Calculated properties

a-InGaZnO₄ obtained at a quenching rate of 270 K ps⁻¹, Zn atom (bonded to 3 O; to 4 O without the defect; 2.53 Å from the defect) at an O vacancy holding two H (charge +2; as one H on metal and a hydroxyl; the missing O was bonded to 3 Zn; nearest metals Zn at 1.8 Å, Zn at 2.2 Å, Zn at 2.5 Å, Zn at 3.2 Å and In at 3.7 Å) | DFT-r2SCAN (remark: not checked against measurements; a learned potential made the glass; without the cell's charged background, about 0.2 eV higher per unit of positive charge; with the core hole its sign may differ) | initial-state ΔBE(Zn 1s) vs. the Zn mean in the defect-free film: 0.86 eV | change in the atom's initial-state Zn 1s binding energy on introducing the defect: 0.97 eV
amorphous In-Zn oxide (In:Zn = 1:3), Zn atom (bonded to 4 O; 3.79 Å from the defect) at interstitial H (charge -1; as a hydroxyl; nearest metals Zn at 2.2 Å, Zn at 2.4 Å, Zn at 2.4 Å, In at 2.6 Å and Zn at 2.7 Å) | DFT-r2SCAN (remark: not checked against measurements; a learned potential made the glass; it may ionize in a larger cell; metals trap two of the electrons, and in HSE06 such forms are almost never as stable as charge +1; includes a lasting rearrangement of the glass; without the cell's charged background, about 0.2 eV higher per unit of positive charge; with the core hole its sign may differ) | initial-state ΔBE(Zn 1s) vs. the Zn mean in the defect-free film: 0.35 eV | change in the atom's initial-state Zn 1s binding energy on introducing the defect: -0.04 eV